First-principles data

Within DFT (r2SCAN), the (100) face of CdZn₄S₄Se in I4̄m2 (5.8 Å thick layer) is found to have an ionisation energy of 5.96 eV.